Formula  Space group  Functional  Result
YBiO2S  P3m1  GGA-PBEsol  enthalpy of formation -2.13 eV atom⁻¹
Au2HgSnTe4  I-42m  MACE-MPA-0 (machine-learned potential)  c44 12.04 GPa; Hill-averaged Poisson ratio 0.392; v_L (polycrystal) 2.631 km/s; shear sound speed (polycrystalline) 1.109 km/s; elastic Debye temperature θ_D 114.6 K